lead dioxide (C2/m, no. 12) was studied in r2SCAN shifted to the HSE06 gap, where its refractive index at 589 nm (nearly perpendicular to the ab plane) equals 2.34, its refractive index at 589 nm (at 7° from a) equals 2.58 and its refractive index at 589 nm (along b) equals 2.70. Experiment gives PbO2 (plattnerite, P42/mnm) a refractive index of 2.3 (in the basal plane).

Ba₆PdPtIn (P312, no. 149) was studied in DFT (r2SCAN), where its absorption of a small sphere in water (400 to 700 nm) equals 42 μm²/μm³ and its absorption of a small sphere in water (700 to 1350 nm) equals 8.8 μm²/μm³.

Ag₂HgGeTeS₃ (Cm, no. 8) was studied in r2SCAN+rVV10, where its electrons per atom (filled shells, Ag 4d) equals 9.8, its band centre from the valence band top (filled shells, Ag 4d) equals -3.72 eV, its electrons per atom (filled shells, Hg 5d) equals 10, its band centre from the valence band top (filled shells, Hg 5d) equals -7.14 eV, its electrons per atom (filled shells, Ge 4s) equals 1.3 and its band centre from the valence band top (filled shells, Ge 4s) equals -10.58 eV.

Within r2SCAN+rVV10, BiIn2SnTe4 (P2/m) is found to have an interband ε2 (3 eV) of 17 and an interband ε2 (5 eV) of 2.8.

Within r2SCAN+rVV10, La₃P₂Se (Immm, no. 71) is found to have a reflectance (450 nm) of 28 %, a reflectance (550 nm) of 28 %, a reflectance (633 nm) of 26 % and a reflectance (650 nm) of 25 %.

TlMnBr₃ (Pnma, no. 62) was studied in r2SCAN+U+rVV10, where its energy above hull equals 0.0 meV/atom, its density equals 5.86 g/cm³ and its formation energy with spin-orbit coupling equals -1.121 eV/atom. When it is measured, the density is 5.77 g/cm³ (NH4CdCl3 type, X-ray density).

Within DFT (r2SCAN), RbTl(SeO4)2 (R-3) is found to have a hole mass (in the ab plane) of 5.8 m_e and a hole mass (along c) of 3.9 m_e.

Within DFT (r2SCAN), YbMoO₄Cl (P1̄, no. 2) is found to have a mean Bader charge (Yb) of 2.23 e, a mean Bader charge (Mo) of 2.77 e, a mean Bader charge (O) of -1.07 e and a mean Bader charge (Cl) of -0.71 e.

Ca2Cu3Zn2 (C2/m) was studied in DFT (r2SCAN), where its width of hyperbolic range equals 0.00 eV and its mean interband ε2 from 800 to 2500 nm equals 34.

Within DFT (r2SCAN), MgZr₃As₄ (Cmmm, no. 65) is found to have an electrons per atom (filled shells, Zr 4d) of 3.0, a band centre from the Fermi level (filled shells, Zr 4d) of -3.30 eV, an electrons per atom (filled shells, As 4s) of 1.6, a band centre from the Fermi level (filled shells, As 4s) of -11.61 eV, an electrons per atom (filled shells, As 4p) of 4.1 and a band centre from the Fermi level (filled shells, As 4p) of -3.60 eV.

Y₅Pt₂Ge₅ (C2/m, no. 12) was studied in DFT (r2SCAN), where its mean Bader basin volume (Y) equals 16.0 Å³, its mean Bader basin volume (Pt) equals 25.6 Å³ and its mean Bader basin volume (Ge) equals 26.6 Å³.

cubic cesium cadmium chloride was studied in r2SCAN+rVV10, where its mean electron effective mass equals 0.28 electron masses.

RhZn₂ (I4₁/amd, no. 141) was studied in DFT (r2SCAN), where its interband ε2 (0.5 eV) equals 72, its interband ε2 (0.75 eV) equals 35, its interband ε2 (1 eV) equals 22, its interband ε2 (1.25 eV) equals 18, its interband ε2 (1.5 eV) equals 21 and its interband ε2 (2 eV) equals 13.

Within DFT (r2SCAN), Rb₂Ni₃S₄ (Fmmm, no. 69) is found to have a mean Bader charge (Rb) of 0.82 e, a mean Bader charge (Ni) of 0.48 e and a mean Bader charge (S) of -0.77 e.

Within hybrid DFT (HSE06), AgCoScF₆ (P3̄1c, no. 163) is found to have a computed band gap of 4.6 eV.

Within DFT (r2SCAN), Sc₃IrZn₃Ge₂ (P6̄2m, no. 189) is found to have a volume of 17 Å³ per atom.

Within r2SCAN shifted to the HSE06 gap, proustite (silver thioarsenite) is found to have a refractive index at 589 nm (across c) of 3.04 and a refractive index at 589 nm (along c) of 2.79. Experiment gives Ag3AsS3 (R3c) a refractive index of 3.088 (proustite, at 589 nm, in the basal plane) and a refractive index of 2.7924 (proustite, single crystal, at 589 nm, along c, relative to air).

Within DFT (r2SCAN), Sc₄NiPd₃ (P4/mmm, no. 123) is found to have an absorption of a small sphere in water (400 to 700 nm) of 28 μm²/μm³ and an absorption of a small sphere in water (700 to 1350 nm) of 7.4 μm²/μm³.

K₂BiAuCl₆ (P1, no. 1) was studied in r2SCAN shifted to the HSE06 gap with spin–orbit coupling, where its refractive index at 589 nm (at 13° from c) equals 1.89, its refractive index at 589 nm (at 58° from a) equals 1.94 and its refractive index at 589 nm (at 28° from b) equals 2.02.

Within DFT (r2SCAN), RhPt (R-3m) is found to have a formation energy of 0.0 eV per atom.

In₂AlAs₃ (I4̄m2, no. 119) was studied in r2SCAN+rVV10, where its electrons per atom (filled shells, In 5s) equals 1.0, its band centre from the valence band top (filled shells, In 5s) equals -5.86 eV, its electrons per atom (filled shells, In 5p) equals 1.7, its electrons per atom (filled shells, Al 3p) equals 1.7, its electrons per atom (filled shells, As 4s) equals 1.5 and its band centre from the valence band top (filled shells, As 4s) equals -10.73 eV.

Tl₃LaY₂Se₆ (C2/m, no. 12) was studied in r2SCAN+rVV10, where its electron density of states mass equals 3.5 m_e, its effective density of conduction states at 300 K equals 1.7e+20 per cm³, its distance to the next conduction band equals 0.01 eV, its hole mass equals 0.31 m_e, its hole density of states mass equals 0.33 m_e and its effective density of valence states at 300 K equals 4.7e+18 per cm³.

MnAu₃ (Pmmn, no. 59) was studied in DFT (r2SCAN), where its mean Bader charge (Mn) equals 1.09 e and its mean Bader charge (Au) equals -0.36 e.

La₂Zn₄Ga₃Al (P4̄m2, no. 115) was studied in DFT (r2SCAN), where its electrons per atom (filled shells, La 5d) equals 2.4, its band centre from the Fermi level (filled shells, La 5d) equals -2.22 eV, its electrons per atom (filled shells, La 4f) equals 0.2, its band centre from the Fermi level (filled shells, La 4f) equals -1.58 eV, its electrons per atom (filled shells, Zn 3d) equals 9.9 and its band centre from the Fermi level (filled shells, Zn 3d) equals -7.52 eV.